Calculated properties

crystal & system & method & remark & mean ICOHP per H-Ir bond, added H with 1 Ir neighbors [eV] & avg. H-Ir bond order from ICOBI, added H on 1 Ir \\
\hline
Ir(111) + 1.3 H/nm² (adsorbed on the bare surface) & A = 0.76 nm² per surface cell & r²SCAN+rVV10 & from a provisional projection & -3.76 & 0.62 \\